GeCSi₄ in P1̄, (110) facet, 13.8 Å thin film | PBEsol | conduction band minimum below the vacuum level 4.8 eV